Calculated properties

## tetragonal Nb<sub>5</sub>Bi (P4<sub>2</sub>/mmc)
r2SCAN, from the optical spectrum results
plasma frequency of the Drude term: 2.22 eV

## hexagonal Sc<sub>6</sub>FeSb<sub>2</sub> (P-62m)
r2SCAN, with independent particles results
optical constant k of the film at 248 nm: 2.00
thin-film refractive index (n) at λ = 248 nm: 1.96

## Bi4SiS7 (P-3m1)
HSE06+D3 results
net magnetic moment μ: 0.0 μB/atom

## cubic Sr<sub>5</sub>Ir<sub>6</sub>O<sub>18</sub> (Im-3)
Meep, on r2SCAN results
wire-grid extinction ratio (ER) at λ = 248 nm: 18.0 dB
optical transmission through the wire-grid polarizer (WGP) at 248 nm: 54 %